DFT results

compound & symmetry & theory & magnetic moment per atom [μ_B/atom] \\
\hline
ordered Sn$_{0.25}$Ge$_{0.75}$Se$_{2}$O$_{6}$ & P2$_{1}$/c & r²SCAN+rVV10 & 0.0 \\